Relaxed structures from a DFT study of the reaction In-O + H2S → In-SH + H-O of one molecule with one In-O bond in amorphous In2O3

They can include metastable forms, forms that only their symmetry keeps from distorting, and reference structures, such as a clean host or a free molecule. Many lattices were held, and may come from another functional. Learned potentials proposed many of the starting structures, and made any amorphous part.

A cell of the film with the gas or its products, at a minimum along the reaction's path (2 H, 42 In, 63 O and 1 S atoms), relaxed in r2SCAN+rVV10:
108
Lattice="11.0114 0.0667 -0.1634 0.0667 11.1429 -0.1316 -0.1634 -0.1316 11.095" pbc="T T T"
O 6.404 5.747 -0.006
In 4.269 9.864 0.089
In 6.158 3.707 0.229
O 4.064 4.027 0.445
O 0.172 7.805 0.437
In 9.778 3.407 0.472
In 7.669 0.915 0.614
O 2.901 8.45 0.764
O 3.174 0.456 0.975
O 0.375 10.663 0.973
O 1.052 2.291 1.191
In 4.539 6.096 1.224
In 9.833 6.537 1.276
In 7.069 8.699 1.272
In 2.211 4.01 1.369
O 0.041 4.658 1.631
O 8.221 10.408 1.609
O 6.393 2.187 1.771
O 9.227 1.931 1.869
In 1.256 8.928 1.902
O 5.423 10.116 1.952
O 2.661 5.857 2.292
O 5.564 7.553 2.31
O 8.326 7.479 2.444
In 4.833 0.976 2.465
H 0.01 4.234 2.508
In 9.832 0.062 2.679
In 1.929 1.107 2.723
O 8.485 4.641 2.68
O 5.639 4.754 2.668
O 3.444 2.624 2.846
O 10.855 6.698 3.192
O 10.755 9.385 3.157
In 7.797 2.725 3.363
In 6.899 6.171 3.457
In 4.552 8.985 3.587
O 2.418 8.559 3.697
O 3.448 11.082 3.663
H 1.63 4.164 3.769
S 0.766 3.153 3.982
O 0.479 0.549 4.077
In 4.716 3.663 4.154
In 9.934 5.038 4.227
In 1.916 6.519 4.2
In 9.488 8.097 4.187
O 8.518 0.914 4.28
O 5.737 1.716 4.437
O 5.54 7.213 4.899
O 3.236 4.856 5.043
In 1.136 9.864 5.005
O 8.398 6.373 5.053
O 8.861 3.505 5.219
O 8.209 9.362 5.25
O 5.461 10.001 5.257
O 0.57 5.484 5.609
In 7.038 0.188 5.693
In 4.047 0.547 5.695
In 9.932 1.714 5.694
O 6.017 4.45 5.729
O 10.869 8.44 5.803
O 2.57 7.325 6.175
In 1.776 3.781 6.254
In 4.357 6.125 6.325
In 6.582 8.299 6.346
O -0.015 11.045 6.395
O 2.921 2.074 6.512
O 2.61 10.421 6.479
In 8.078 5.013 6.667
In 9.502 9.831 6.98
O 8.551 0.813 7.057
O 5.486 1.095 7.241
O 0.194 2.628 7.25
In 0.618 6.837 7.232
In 5.732 3.208 7.453
O 7.326 9.755 7.575
In 1.416 0.853 7.734
O 4.903 7.816 7.662
O 9.965 5.633 7.786
In 3.08 8.814 7.755
O 7.258 6.632 7.898
O 7.725 3.478 7.974
O 1.829 4.861 8.013
O 4.677 4.98 8.042
O 9.905 8.479 8.48
O 1.565 7.84 8.776
In 8.615 1.813 8.871
In 0.077 4.099 8.972
In 4.445 0.931 9.182
In 8.872 6.802 9.249
O 3.568 10.245 9.197
O 0.541 10.853 9.181
O 2.478 1.916 9.322
In 5.55 6.58 9.328
O 5.125 2.848 9.464
In 3.268 4.167 9.491
In 7.044 9.693 9.537
O 10.393 2.49 9.777
O 8.601 -0.037 9.997
In 10.257 9.622 10.22
O 3.697 6.26 10.284
O 5.684 8.421 10.54
O 5.789 0.07 10.6
O 1.382 4.757 10.565
O 9.336 5.315 10.62
In 1.754 6.881 10.578
O 7.769 2.633 10.679
O 8.359 8.34 10.667
In 1.309 0.84 10.788

A cell of the film after the gas was taken out (42 In and 63 O atoms), relaxed in r2SCAN+rVV10:
105
Lattice="11.0114 0.0667 -0.1634 0.0667 11.1429 -0.1316 -0.1634 -0.1316 11.095" pbc="T T T"
O 6.44 5.724 -0.028
In 4.318 9.805 0.133
In 6.126 3.686 0.258
O 0.217 7.934 0.261
O 3.99 4.02 0.443
O 3.321 0.679 0.566
In 7.569 0.884 0.615
In 9.682 3.477 0.75
O 2.874 8.488 0.777
O 0.261 10.662 0.964
In 7.261 8.442 1.074
In 4.572 6.087 1.182
In 10.191 6.535 1.178
In 2.087 4.104 1.436
O 0.92 2.313 1.46
O 8.032 10.288 1.601
O 6.209 2.109 1.72
O 10.977 4.715 1.947
O 9.092 1.795 1.963
In 1.252 8.969 1.97
O 5.085 10.229 2.072
O 2.757 5.914 2.241
O 5.761 7.527 2.214
O 8.585 7.352 2.326
In 4.449 1.081 2.372
O 8.347 4.36 2.529
In 9.654 11.091 2.545
O 5.622 4.77 2.646
O 3.2 2.798 2.915
O 0.287 7.239 3.035
In 1.498 1.655 3.328
In 7.08 6.067 3.334
In 7.538 2.54 3.413
O 10.99 9.865 3.393
In 4.77 8.832 3.593
O 2.661 8.561 3.683
In 10.055 4.594 3.878
O 2.705 0.158 3.981
In 4.663 3.733 4.142
In 2.04 6.508 4.115
In 9.734 8.009 4.139
O 5.473 1.768 4.275
O 8.398 0.805 4.389
O 0.282 2.722 4.558
O 8.656 6.203 4.814
O 5.682 7.139 4.837
O 8.705 3.451 5.109
O 3.182 4.822 5.066
In 1.52 9.786 5.056
O 5.448 10.036 5.179
O 0.526 5.434 5.273
O 8.384 9.184 5.252
In 4.075 0.608 5.686
In 9.864 1.811 5.744
O 6.015 4.44 5.755
In 7.074 0.059 5.929
O 0.087 8.353 5.911
In 1.586 3.734 6.13
O 2.661 7.278 6.124
O 0.123 0.034 6.199
In 4.428 6.04 6.303
In 6.737 8.159 6.32
O 2.782 2.075 6.441
In 8.191 4.968 6.543
O 2.757 10.444 6.618
In 9.776 9.863 6.817
O 5.605 1.147 7.079
In 0.754 6.71 7.113
O 8.76 0.698 7.18
O 0.066 2.665 7.418
In 5.821 3.169 7.526
O 7.255 9.762 7.46
O 4.999 7.726 7.603
In 1.416 0.916 7.731
O 10.042 5.635 7.691
O 7.358 6.565 7.801
In 3.213 8.775 7.774
O 7.858 3.43 7.932
O 1.767 4.842 7.936
O 4.704 4.928 8.075
O 9.914 8.56 8.368
O 1.6 7.833 8.662
In 8.754 1.827 8.971
In 0.04 4.124 9.087
In 8.993 6.814 9.139
O 3.664 10.163 9.228
O 0.498 10.974 9.161
In 5.614 6.532 9.29
O 2.31 2.056 9.377
In 7.008 9.739 9.426
O 5.11 2.785 9.492
In 3.225 4.194 9.479
In 4.154 0.99 9.689
O 8.565 -0.029 10.037
O 10.428 2.538 10.056
In 10.261 9.659 10.134
O 3.735 6.288 10.245
In 1.816 6.991 10.51
O 8.386 8.336 10.482
O 5.734 8.384 10.485
O 5.794 0.001 10.612
O 1.361 4.861 10.621
O 9.508 5.314 10.55
O 7.781 2.649 10.754
In 1.109 0.95 10.929

A cell of the film with the gas or its products, at a minimum along the reaction's path (2 H, 42 In, 63 O and 1 S atoms), relaxed in r2SCAN+rVV10:
108
Lattice="11.0114 0.0667 -0.1634 0.0667 11.1429 -0.1316 -0.1634 -0.1316 11.095" pbc="T T T"
O 6.438 5.69 -0.059
O 8.717 7.855 -0.109
In 6.184 3.659 0.133
In 4.403 9.906 0.15
O 4.026 3.976 0.408
O 0.328 7.872 0.419
In 7.618 0.832 0.527
O 3.354 0.792 0.66
In 9.835 3.334 0.664
O 0.391 10.621 0.67
O 3.016 8.563 0.831
In 4.573 6.013 1.223
In 10.035 6.575 1.178
In 7.224 8.495 1.192
O 8.484 10.175 1.195
O 0.899 2.274 1.321
In 2.093 4.052 1.4
O 6.257 2.101 1.576
O 9.088 1.736 1.925
O 10.992 4.782 1.866
In 1.345 9.141 1.914
O 5.447 10.259 1.987
O 2.686 5.93 2.173
O 5.7 7.526 2.189
In 4.508 1.174 2.362
O 8.491 7.221 2.535
O 8.317 4.429 2.617
O 5.582 4.742 2.69
In 9.505 11.01 2.814
O 3.071 2.853 2.934
O 0.203 7.6 3.1
In 1.467 1.423 3.169
In 7.44 2.66 3.314
O 0.524 10.629 3.327
In 6.933 6.084 3.469
In 4.727 8.945 3.52
O 2.637 8.653 3.641
O 3.108 0.21 3.733
In 10.143 4.383 3.715
In 1.906 6.593 3.988
O 5.516 1.972 4.153
In 4.498 3.812 4.182
O 8.631 9.602 4.173
In 9.646 7.835 4.297
O 8.369 1.069 4.356
O 0.339 2.646 4.465
O 5.445 7.265 4.795
O 2.983 4.948 5.005
O 8.795 3.586 5.139
In 1.421 9.687 5.085
O 5.497 10.128 5.106
O 0.271 5.56 5.166
O 8.193 6.597 5.235
In 7.483 10.797 5.445
In 4.045 0.641 5.538
In 9.87 1.829 5.712
O 5.815 4.696 5.711
O 10.884 8.529 5.909
In 1.504 3.786 6.025
O 2.459 7.434 5.99
O 0.14 0.071 6.13
O 2.787 2.144 6.304
In 4.164 6.174 6.282
In 6.721 7.743 6.376
O 2.747 10.482 6.497
In 8.558 5.017 6.588
S 6.086 1.553 6.691
H 5.338 10.159 6.887
O 8.817 0.642 7.143
O 7.703 9.395 7.07
In 0.799 6.79 7.152
O 0.05 2.772 7.33
In 10.115 10.028 7.337
In 1.467 1.026 7.589
In 6.013 3.79 7.646
O 4.921 7.732 7.598
O 1.759 4.889 7.834
O 10.139 5.758 7.757
O 5.127 10.365 7.827
H 6.133 1.079 7.943
In 3.284 9.055 7.93
O 8.052 3.604 8.025
O 7.277 6.361 7.976
O 4.542 5.132 8.107
O 1.715 7.889 8.662
O 9.787 8.511 8.707
In 8.82 1.803 8.884
O 0.305 -0.072 8.951
In 6.816 9.906 8.983
In 0.082 4.132 9.099
O 2.29 2.117 9.32
In 8.918 6.649 9.265
O 5.135 2.85 9.361
In 5.553 6.644 9.368
In 3.201 4.243 9.472
O 3.123 10.364 9.531
O 8.5 10.986 9.691
In 4.081 1.097 9.786
O 10.5 2.437 9.934
O 3.745 6.349 10.349
O 5.933 8.534 10.353
O 5.762 0.08 10.506
O 9.625 5.114 10.533
O 1.431 4.876 10.567
In 1.855 7.082 10.56
In 9.861 9.452 10.559
In 1.114 0.817 10.744
O 7.854 2.576 10.663

A cell of the film after the gas was taken out (42 In and 63 O atoms), relaxed in r2SCAN+rVV10:
105
Lattice="11.0114 0.0667 -0.1634 0.0667 11.1429 -0.1316 -0.1634 -0.1316 11.095" pbc="T T T"
O 8.721 7.826 -0.159
O 6.404 5.658 -0.018
In 4.413 9.774 0.112
In 6.138 3.618 0.195
O 3.985 3.947 0.396
O 0.292 7.82 0.362
O 3.223 0.546 0.549
O 0.322 10.582 0.589
In 7.623 0.792 0.67
In 9.803 3.307 0.703
O 2.919 8.543 0.709
In 7.219 8.402 1.147
In 4.546 5.995 1.185
In 10.016 6.554 1.164
O 0.833 2.271 1.319
In 2.056 4.04 1.382
O 8.422 10.113 1.355
O 6.185 2.065 1.683
In 1.258 9.105 1.846
O 10.94 4.756 1.887
O 5.28 10.215 2.024
O 9.055 1.696 2.071
O 2.659 5.914 2.149
O 5.673 7.497 2.187
In 4.41 1.041 2.376
O 8.479 7.231 2.538
O 8.287 4.417 2.704
O 5.554 4.714 2.669
O 3.058 2.747 2.841
In 9.344 10.951 3.042
O 0.17 7.572 3.08
In 1.373 1.411 3.18
O 0.422 10.614 3.262
In 7.401 2.643 3.399
In 6.93 6.052 3.459
O 2.623 8.628 3.597
In 4.731 8.864 3.563
In 10.141 4.432 3.788
O 2.975 0.221 3.923
In 1.935 6.603 3.995
In 4.486 3.698 4.11
O 5.445 1.827 4.232
In 9.633 7.872 4.324
O 8.267 1.11 4.545
O 0.375 2.687 4.507
O 8.604 9.639 4.549
O 5.428 7.113 4.804
O 3.043 4.898 4.955
In 1.515 9.852 4.967
O 5.544 9.969 5.146
O 8.86 3.634 5.22
O 0.372 5.582 5.159
O 8.147 6.627 5.245
In 4.233 0.587 5.652
O 5.909 4.398 5.692
In 9.877 1.885 5.803
In 7.319 11.017 5.786
In 1.593 3.768 6.036
O 0.014 8.499 6.01
O 0.222 0.16 6.098
O 2.571 7.34 6.055
In 4.266 6.014 6.304
In 6.673 7.919 6.296
O 3.049 2.227 6.434
O 2.82 10.472 6.513
In 8.158 4.96 6.636
O 5.786 0.993 7.097
In 0.744 6.727 7.093
O 8.895 0.616 7.224
O 0.185 2.735 7.347
O 7.422 9.509 7.3
In 10.275 10.048 7.293
In 5.72 3.089 7.412
In 1.597 1.045 7.561
O 4.948 7.697 7.599
O 10.041 5.632 7.666
In 3.186 8.82 7.715
O 1.774 4.9 7.837
O 7.76 3.34 7.893
O 4.675 4.911 8.039
O 7.292 6.456 7.954
O 1.621 7.857 8.639
O 9.809 8.539 8.619
O 0.677 10.92 8.779
In 8.6 1.761 8.964
In 6.453 10.035 9.013
O 4.134 10.169 9.029
In 0.036 4.087 9.07
In 8.978 6.671 9.185
In 5.61 6.522 9.313
O 2.286 2.077 9.364
O 5.122 2.763 9.425
In 3.223 4.218 9.433
O 8.37 10.966 9.775
In 4.064 1.073 9.855
O 10.392 2.371 9.898
O 3.739 6.297 10.255
O 5.923 8.46 10.392
O 1.407 4.808 10.538
O 9.603 5.087 10.498
In 1.814 6.993 10.506
In 9.766 9.437 10.508
O 5.736 0.109 10.721
In 0.971 0.852 10.725
O 7.823 2.568 10.802
